Calculated properties

- Cs2MoCl5 (space group P4/mmm): HISS (remark: not the ground state; without LO-TO splitting) highest Γ-point phonon frequency 301 cm-1
- TaCr2N (space group Cmmm, No. 65): r2SCAN (remark: without LO-TO splitting) highest Γ-point phonon frequency 637 cm-1
- CoBiSe (space group Pmn2_1, No. 31): PET-OMat-S (machine-learned potential) (remark: without LO-TO splitting) highest Γ-point phonon frequency 240 cm-1
- NbAsS (space group Immm, No. 71), +3% uniaxial deformation along [001]: rev-vdW-DF2 (remark: without LO-TO splitting) highest Γ-point phonon frequency 306 cm-1
- Sc2HfAu (space group P4/mmm, No. 123), in the unit cell of Sc2HfCu: PBEsol (remark: without LO-TO splitting) highest Γ-point phonon frequency 237 cm-1
- Cu3Au-type NbIr3: optB88-vdW (remark: without LO-TO splitting) highest Γ-point phonon frequency 163 cm-1
- CaSnO3 (space group C2/m): PBEsol (remark: without LO-TO splitting) highest Γ-point phonon frequency 683 cm-1
- Au5In (space group P4/mmm, No. 123): PBEsol (remark: without LO-TO splitting) highest Γ-point phonon frequency 147 cm-1
- BaCa2Br6 (space group P-31m, No. 162), +1.2% uniaxial deformation along [0001]: r2SCAN (remark: without LO-TO splitting) highest Γ-point phonon frequency 211 cm-1
- Ga2B3P5 (space group Imm2, No. 44): PBEsol (remark: without LO-TO splitting) highest Γ-point phonon frequency 729 cm-1
- AgSn2Te3 (space group Immm, No. 71), +1% uniaxial deformation along [010]: LDA (remark: without LO-TO splitting) highest Γ-point phonon frequency 124 cm-1
- L12 Mn3Pt: PET-OMat-S (machine-learned potential) (remark: doubtful: the cells may differ in a second way, such as a distortion that only some of them made, so their differences needn't come from the stated change; without LO-TO splitting) highest Γ-point phonon frequency 229 cm-1
- WS (space group I4_1md, No. 109), in the unit cell of NbS: PET-MAD-S 1.6 (machine-learned potential) (remark: without LO-TO splitting) highest Γ-point phonon frequency 322 cm-1
- ordered GaP0.2As0.2Sb0.6 (space group R3m, No. 160), -0.8% (10-10) biaxial strain: PET-OMAD-S (machine-learned potential) (remark: without LO-TO splitting) highest Γ-point phonon frequency 344 cm-1
- Tl2AgBiCl6 (space group Fm-3m, No. 225): PET-OMAD-S (machine-learned potential) (remark: without LO-TO splitting) highest Γ-point phonon frequency 292 cm-1
- PtAu3 (space group C2/m, No. 12), -2.4% (001) biaxial strain: SevenNet-l3i5 (machine-learned potential) (remark: without LO-TO splitting) highest Γ-point phonon frequency 143 cm-1
- K2RbSc3S6 (space group Cm, No. 8): PET-MAD-S 1.6+D3(BJ) (machine-learned potential) (remark: without LO-TO splitting) highest Γ-point phonon frequency 345 cm-1
- AuIn3As2Te2 (space group P-4m2, No. 115), under 4 GPa: PBEsol (remark: without LO-TO splitting) highest Γ-point phonon frequency 229 cm-1
- ordered Sc3Si0.5Ge0.5C (space group Fm-3m, No. 225), +1.6% biaxial strain in (001), no Poisson relaxation: SevenNet-0 (machine-learned potential) (remark: without LO-TO splitting) highest Γ-point phonon frequency 572 cm-1
- Sr2ScSbO6 (space group R-3): r²SCAN+D3(BJ)-ATM (remark: without LO-TO splitting) highest Γ-point phonon frequency 793 cm-1
- Na2CdSTe (space group P3m1, No. 156), sheared by +3.38% between the [1-100] and [0001] axes: PBEsol (remark: without LO-TO splitting) highest Γ-point phonon frequency 252 cm-1
- Ba3MoO6 (space group C2/m, No. 12): r2SCAN (remark: without LO-TO splitting) highest Γ-point phonon frequency 759 cm-1
- NbMoSi4 (space group C2/m, No. 12), under 1.5 GPa: r2SCAN (remark: without LO-TO splitting) highest Γ-point phonon frequency 398 cm-1
- Au2B (space group Pnnm): HSE06 (remark: without LO-TO splitting) highest Γ-point phonon frequency 533 cm-1
- CdC2N2Se2 (space group C2/c, No. 15): PET-OMat-S (machine-learned potential) (remark: without LO-TO splitting) highest Γ-point phonon frequency 2087 cm-1
- Cu2MnSiSe4 (space group I-42m, No. 121), +1.6% (001) biaxial strain: SevenNet-0 (machine-learned potential) (remark: without LO-TO splitting) highest Γ-point phonon frequency 356 cm-1
- BeCu2SiS4 (space group I-42m, No. 121), +2% (100) biaxial strain: PBEsol (remark: without LO-TO splitting) highest Γ-point phonon frequency 564 cm-1
- Pd3Bi (space group Pmmn), on the lattice of Pd3Sn: PET-MAD-S 1.6 (machine-learned potential) (remark: without LO-TO splitting) highest Γ-point phonon frequency 200 cm-1
- Mg2GaSi (space group Amm2, No. 38): SevenNet-l3i5 (machine-learned potential) (remark: without LO-TO splitting) highest Γ-point phonon frequency 288 cm-1
- Ta2AlC MAX phase, -1% (11-20) biaxial strain: HSE06 (remark: without LO-TO splitting) highest Γ-point phonon frequency 711 cm-1
- ordered Cs0.5Rb0.5CdBi (space group P4mm, No. 99): MACE-MPA-0 (machine-learned potential) (remark: without LO-TO splitting) highest Γ-point phonon frequency 100 cm-1
- Ba2PdAuP2 (space group P-6m2), at 4 GPa: rev-vdW-DF2 (remark: without LO-TO splitting) highest Γ-point phonon frequency 275 cm-1